First-principles data

Crystal & Space group & Case & Functional & Remark & Result \\
\hline
H-substituted SnO₂ (P42/mnm, 1.56% of the O sublattice, dopant concentration 8.6×10²⁰ cm⁻³) & - & periodic dopants in charge state q = 0, undoped lattice parameters from r2SCAN, w/o SOC & LAK on r²SCAN geometries & not checked against measurements; the Fermi level is uncertain & Fermi level above the conduction band edge 0.894 eV \\
gaseous Pd(acac) & - & name: (acetylacetonato)palladium & ωB97X-D3(BJ) & - & Hirshfeld charge on the Pd atom 0.46 e; Hirshfeld charge on the acetylacetonato ligand -0.46 e; Hirshfeld spin population on the Pd atom 0.81; Hirshfeld spin population on the acetylacetonato ligand 0.19 \\
KAu4Sn2 & I-4c2 & r2SCAN structure & r²SCAN + SOC & - & mean Fermi velocity 8.02 ×10⁵ m/s \\
gaseous LaFCl2⁻ & - & doublet, anion of: dichlorofluorolanthanum & ωB97X-D3(BJ) & - & zero-point energy 0.079 eV \\
BPSG dielectric containing three boron and two phosphorus atoms per 14 silicon atoms (represented by Si₂₈B₆P₄O₇₅) & - & one N2 molecule, most stable site in a single supercell, center 2.82 Å from the nearest unperturbed host atom, shortest guest–host distance d(N–O) = 2.91 Å & PBE0-D3(BJ) on r²SCAN+rVV10 geometries & not checked against measurements; the glass is a bond-switching model & solution energy (from the free gas, negative if bound) -0.16 eV \\
an antiparallel bilayer of SnSe2 with its upper layer shifted 1/6 of the cell's long diagonal from AbC CbA stacking & - & sites lettered from the bottom, anions in capitals, AbC AcB is at 1/3 & r²SCAN+rVV10 & not checked against measurements & energy relative to AbC AcB stacking 57.20 meV per unit cell; interlayer spacing between the facing atomic planes 3.579 Å; electrostatic potential step (vacuum above minus below) 4.7 mV \\
β-Si₃N₄ & - & iron at an interstitial site (Feᵢ), charge 0, spin 1, about S6 symmetry, nucleus: Si with 4 N at 1.73 to 1.74 Å, 3.46 Å from the atom with the most spin, mean of 6 alike & DD-PBE0 on HSE06 geometries & - & net spin on the atom (in its Voronoi cell) -0.004 electrons \\
a-InGaZnO₄ (cooling rate 3 K/ps) & - & Zn atom (bonded to 4 O at 1.94 to 2.09 Å), sample 4, generated by quenching, no defect introduced & r²SCAN & such values missed their lab check; a learned potential made the glass & quadrupole coupling C_Q of ⁶⁷Zn 30.9 MHz; field-gradient asymmetry η 0.14 \\
monoclinic HfZrO₄ & Pc & Inᵢ migration, an ordered alloy, path: the lowest for long-range travel along one line, charge +1 & r²SCAN & a rival form or path lies close; not checked against measurements & migration barrier at a hydrostatic volume change of -1.5% 1.536 eV; migration barrier at a hydrostatic volume change of +1.5% 1.338 eV; migration barrier at -2% biaxial strain in the (001) plane 1.870 eV; migration barrier at -1% strain under uniaxial stress along [100] 1.580 eV; migration barrier at +1% strain under uniaxial stress along [100] 1.281 eV \\
amorphous SiO₂ with 4.1 OH/nm² & - & reaction [C2H3O2]* + Hf(MeCp)2Me2 → Me* + [C2H3O2]Hf(MeCp)2Me (Hf(MeCp)2Me2 = dimethylbis(methylcyclopentadienyl)hafnium) at a full inhibitor layer of acetic acid (bound by AcOH + OH* → C2H3O2* + H2O; 3.4 per nm²), less one molecule per cell,, 1.45 nm² surface unit cell, gas-phase pressure of 10 Pa & transition-state theory on ωB97M-V//r²SCAN+rVV10 & not checked against measurements; from a constrained structure, not a true saddle; one patch of a glass that a learned potential made; the slab has a lower form; with estimated vibrations & log10 of the net rate per site in s⁻¹, ignoring competing reactions (150 °C) -9.5; log10 of the net rate per site in s⁻¹, ignoring competing reactions (250 °C) -8.3; log10 of the net rate per site in s⁻¹, ignoring competing reactions (350 °C) -7.5 \\
H-decorated O vacancy near the interface of amorphous Al₂O₃ on amorphous InGaZnO₄ & - & 0.4 Å into the a-Al₂O₃ from interface 2 & r²SCAN & one site in one model; includes a wider rearrangement of the stack; an unsure charge correction; a lower structure may be missing; the passivant doesn't stay bonded at the defect; not checked against measurements & binding energy (positive if bound) relative to interstitial H 5.2 Å into the amorphous Al2O3 (Fermi level at the VBM of amorphous InGaZnO4) 0.66 eV; binding energy (positive if bound) relative to interstitial H 5.2 Å into the amorphous Al2O3 (Fermi level at the CBM of amorphous InGaZnO4) 0.66 eV \\
amorphous In-Ga-Zn-O (In:Ga:Zn = 1:2:1) & - & Ga atom (bonded to 5 O; 3.53 Å from the defect) at interstitial H (charge -1; as H on metal; nearest metals In at 1.8 Å, Ga at 2.2 Å, Ga at 2.7 Å, Zn at 3.1 Å and In at 3.1 Å) & LAK on r²SCAN geometries & such values missed their lab check; a learned potential made the glass; usually not the lowest form at this charge & quadrupole coupling C_Q of ⁷¹Ga 12.7 MHz \\
the gas-phase abstraction YCl3 + SiH3 → YCl2 + SiH3Cl & - & - & ωB97X-D3(BJ) & - & Hirshfeld charge on the Y in the first product 0.60 e; Si-Cl distance (new bond in the second product) 2.05 Å; Si-Cl Mayer bond order (new bond in the second product) 1.13; Hirshfeld charge on the Si in the second product 0.34 e \\
Ge(100)-(2×1):H with one H per dimer atom & - & etch step (*Ge)2GeF2 + HF(g) → (*Ge)GeF3 + *GeH (HF breaking the Ge-Ge back bond; once the site has reacted with 1 HF), 1.28 nm² supercell & r²SCAN+rVV10 & not checked against measurements & adsorption energy before reaction (negative if bound) -0.48 eV; reaction energy (from the separated reactants to the product) -0.13 eV \\
amorphous In-Ga mixed oxide with a molar In-to-Ga ratio of 1:1 & - & Ga atom (neighbours O at 1.89, 1.89, 1.93 and 1.97 Å; H at 1.65 Å; nearest metal Ga at 3.00 Å; 1.65 Å from the defect) at interstitial H (charge -1; as H on metal; nearest metals Ga at 1.7 Å, Ga at 2.2 Å, In at 2.3 Å, In at 2.9 Å and Ga at 3.1 Å) & r²SCAN & such values missed their lab check; a learned potential made the glass; usually not the lowest form at this charge; includes a lasting rearrangement of the glass & quadrupole coupling C_Q of ⁷¹Ga 23.4 MHz; field-gradient asymmetry η 0.45 \\
self-trapped holes (a peroxide at charge +2) in amorphous In-Ga-Zn oxide (In:Ga:Zn = 2:3:1) & - & Fermi level at the conduction band minimum, against the perfect film & HSE & a learned potential made the glass; not checked against measurements, and a related check on crystals missed & standard deviation over sites at the top of the valence band of the formation energy (charge +2) 0.41 eV \\
freestanding HfO₂ membrane with (111) faces and 5 cation layers, derived from the polar oIII polymorph (Pca2_1) & - & polar axis: c, biaxial strain: +1.5%, adsorbates: none & r²SCAN+rVV10 & not checked against measurements & spacing between cation layers 1 and 2 (counted from the polarization's positive face) 2.890 Å; spacing between cation layers 2 and 3 (counted from the polarization's positive face) 2.917 Å; spacing between cation layers 3 and 4 (counted from the polarization's positive face) 2.912 Å; spacing between cation layers 4 and 5 (counted from the polarization's positive face) 2.897 Å \\
Ru & P63/mmc & interstitial O at the I2 stacking fault on (0001) & RPBE on r²SCAN geometries & not checked against measurements & segregation energy (on the lowest site in the fault, negative if bound) -1.038 eV \\
cubic Cu & Fm3̄m & pair of substitutional Al and S atoms on the Cu sublattice, supercell of 108 sites, pair distance 4.42 Å, ideal sites 4.37 Å apart, 2 shared host neighbours & r²SCAN & this method missed its lab check on indium's pairs in Cu and Ag & binding energy (positive if they attract) -0.012 eV \\
the gas-phase reaction SiH3N(CH3)2 → HN(CH3)2 + SiH2 & - & - & r²SCAN+rVV10//PBE0-D3(BJ) & not checked against measurements & reaction enthalpy at 298 K 292.8 kJ/mol \\
water-induced Si–O bond scission of Si(OH)₃-OH in aqueous medium & - & associative reaction in pure water with 3 more waters included explicitly & LC-ωPBE-D3(BJ)/SMD//B3LYP-D4 & this method missed its lab check; in ωB97M-V/SMD it lies below a neighboring minimum, so is no barrier from that side & Gibbs energy of the first transition state relative to the separated reactants (Si-O forms, 25 °C) 61.1 kJ/mol; Gibbs energy of the second transition state relative to the separated reactants (2 H transfers, 25 °C) 88.3 kJ/mol; Gibbs energy of the third transition state relative to the separated reactants (2 H transfers, 25 °C) 88.1 kJ/mol \\
decomposition of surface-bound CH₃NC to surface-bound CH₂NC and hydrogen adatom on W(110) & - & - & RPBE//rev-vdW-DF2 & not checked against measurements & reaction energy (each species adsorbed separately) 0.15 eV \\
Si0.5Ge0.5(100)-(2×1), with one H on each dimer atom & - & C atom (in C2H5O2; bonded to 3 H and C) of reacted acetic acid (turned into C2H5O2 (with H from the slab, on Si)), coverage 0.82 per nm² & HSE06 ΔSCF on r²SCAN+rVV10 geometries & one random arrangement of the alloy; other products may be lower & core-level C 1s binding energy (from the vacuum level of the adsorbate-free surface, calibrated to one measured line) 289.94 eV \\
interstitial H in amorphous In-Ga-Zn oxide (In:Ga:Zn = 1:1:4) & - & 156-atom sample no. 1 & DD-PBE0 & a learned potential made the glass; the activation energy is too high, to judge by measurements & long-range migration barrier from the deepest site (charge +1) 1.24 eV \\